DFT results

[HSE06] BaLiN (I4mm): calculated bandgap = 1.47 eV
[HSE06] W2Ru (P4/mmm), lattice fixed to that of Ta2Ru: calculated bandgap = 0.00 eV